Li2HgSiS2Se2 in Fmm2 was studied in revM11, where its theoretical direct gap E<sub>g</sub>,dir equals 7.083 eV. Within r2SCAN, Li<sub>2</sub>Se<sub>2</sub>SbPS<sub>2</sub> in Pm, No. 6 (remark: doubtful: it includes the strain energy of another functional's geometry) is found to have an E<sub>f</sub> of -0.68 eV per atom. Within SevenNet-l3i5 (machine-learned potential), HfTiVSe<sub>6</sub> in P3m1, No. 156 (remark: doubtful: it includes the strain energy of another functional's geometry) is found to have an E<sub>f</sub> of -1.00 eV per atom. Within OFR2, Mg2Hg2ZnTe5 in I-4m2 (+2% biaxial strain in the (001) plane) is found to have a hole effective mass (harmonic mean over directions) of 0.220 m0, an E<sub>strained</sub> − E<sub>unstrained</sub> of 3.351 meV atom⁻¹ and a mean in-plane stress σ<sub>∥</sub> (positive = tensile) of 0.748 GPa. NbAg2 in P6/mmm was studied in TPSS, where its N(E) within ~0.2 eV of E<sub>F</sub> equals 0.299 states/eV per atom and its average electron speed at the Fermi level equals 5.408 10⁵ m/s. Within rev-vdW-DF2, ordered FeS<sub>0.25</sub>Te<sub>0.75</sub> in P4mm, No. 99 (+4.5% biaxial strain in the (001) plane) is found to have an out-of-plane strain normal to (001) of -3.867 %. TiRhCoTl in F-43m was studied in WC, where its N(E) within ~0.2 eV of E<sub>F</sub> equals 0.526 states/eV per atom, its average electron speed at the Fermi level equals 3.147 10⁵ m/s, its spin polarization near E<sub>F</sub> equals 55.67 % and its largest local spin magnetic moment μ<sub>spin</sub> equals 0.922 μ_B. Within r2SCAN, AgSbSe in Pnma, No. 62 (+1.6% uniaxial strain along [001]) is found to have an E<sub>strained</sub> − E<sub>unstrained</sub> of 0.588 meV atom⁻¹ and a uniaxial stress (tension positive) of 0.411 GPa.